{"formula": "Ta₂WVS₈", "sg": "#25", "xc": "r2SCAN+D3(BJ)", "average DOS within approximately ±0.4 eV of the Fermi level [states/eV per atom]": 0.292, "largest atomic spin magnetic moment [μ_B]": 1.307}